DFT results

Q: What does HSE06 on r2SCAN geometries give for a Ga atom (bonded to 4 O; 3.15 Å from the defect) at an O vacancy holding one H (charge +1; as H on metal; the missing O was bonded to 3 Ga; nearest metals Ga at 1.6 Å, Ga at 1.9 Å, Ga at 2.3 Å, Ga at 3.2 Å and Ga at 3.6 Å) in non-crystalline Ga-Zn oxide of metal composition Ga:Zn = 5:1 (remark: such values missed their lab check; a learned potential made the glass; includes a lasting rearrangement of the glass)?
A: The C_Q(⁷¹Ga) is -15.1 MHz.

Q: What does LAK on r2SCAN geometries give for a Ga atom (bonded to 4 O; 3.72 Å from the defect) at an O vacancy (charge 0; the missing O was bonded to 3 Ga; nearest metals Ga at 1.4 Å, Ga at 1.5 Å, Ga at 2.8 Å, Ga at 3.4 Å and Ga at 3.6 Å) in non-crystalline Ga-Zn oxide of metal composition Ga:Zn = 2:1 (remark: such values missed their lab check; a learned potential made the glass; includes a lasting rearrangement of the glass)?
A: The C_Q(⁷¹Ga) is 14.3 MHz.

Q: What does DFT-r2SCAN give for a Ga atom (bonded to 4 O; 2.43 Å from the defect) at interstitial H (charge +1; as a hydroxyl; nearest metals Ga at 2.4 Å, Ga at 2.5 Å, Ga at 3.0 Å, Ga at 3.1 Å and Ga at 3.2 Å) in amorphous Ga2O3 (remark: such values missed their lab check; a learned potential made the glass; the sign means little, as η is near 1)?
A: The C_Q(⁷¹Ga) is -16.8 MHz and the asymmetry η_Q of the quadrupole coupling tensor is 0.95.

Q: What does LAK on r2SCAN geometries give for a Ga atom (bonded to 4 O; 3.59 Å from the defect) at an O vacancy (charge 0; the missing O was bonded to 2 In and 1 Ga; nearest metals Ga at 1.6 Å, In at 1.7 Å, In at 2.7 Å, In at 2.9 Å and Ga at 3.4 Å) in amorphous In-Ga oxide (In:Ga = 1:2) (remark: such values missed their lab check; a learned potential made the glass)?
A: The C_Q(⁷¹Ga) is -6.8 MHz.